Simulation summary

Crystal & Space group & Theory & Remark & Average electronic part of the relative permittivity & Long-wavelength index of refraction (isotropic average) \\
\hline
BaMg2P2O8 & R-3 & DFT (PBEsol) & - & 2.936 & 1.714 \\
Ga$_5$Al$_2$Sb$_7$ & I-4m2, no. 119 & AK13 & doubtful & 12.61 & 3.550 \\